Computed values

ThCr2Si2-type SrCo2Si2, (001)-plane biaxial strain: -1%
functional: r2SCAN
strain perpendicular to the (001) plane: 1.472 %

B3PAsSb (space group Imm2)
functional: PBEsol
calculated electronic band gap: 0.4 eV

Ti3Mo2Cu (space group P4/mmm)
functional: TPSS
density of states within about 0.2 eV of the Fermi energy: 1.117 states/eV per atom

Zr2AuAs4 (space group P-4m2)
functional: r2SCAN
remark: without LO-TO splitting
highest phonon wavenumber at q = 0 (without LO–TO splitting): 221 cm⁻¹